CaZnVO4 in Imma, #74 was studied in DFT-LDA (remark: doubtful: it includes the strain energy of another functional's geometry), where its formation energy equals -2.44 eV/atom.
CrCu5 in Cmmm, #65 was studied in HSE06 hybrid DFT, where its formation energy equals 0.07 eV/atom.
Within DFT-LDA, NaLi2Se9 in Imm2, #44 is found to have a formation energy of -0.41 eV/atom.
Within HSE06 hybrid DFT, Ir10CoNi in I4/mmm, #139 (remark: doubtful) is found to have a formation energy of -0.02 eV/atom.
LaGeAl in P63/mmc, #194 was studied in rVV10, where its formation energy equals -0.65 eV/atom.
Sr4SeTeS2 in Cmmm, #65 was studied in r2SCAN+rVV10, where its formation energy equals -2.32 eV/atom.
Within DFT-LDA, SiWCN in P3m1 (remark: doubtful: it includes the strain energy of another functional's geometry) is found to have a formation energy of -0.32 eV/atom.
Within HSE06 hybrid DFT, MgScAlO4 in Imma, #74 is found to have a formation energy of -3.23 eV/atom.
Ge2SnTeS3 in Cm was studied in DFT (PBEsol), where its formation energy equals -0.24 eV/atom.
AuZnGe in F-43m, #216 was studied in AM05, where its formation energy equals -0.09 eV/atom.
BaSrCd2F8 in Cm was studied in SevenNet-l3i5 (machine-learned potential), where its formation energy equals -3.05 eV/atom.
PrCoSi in P4/nmm, #129 was studied in DFT (PBEsol), where its formation energy equals -0.72 eV/atom.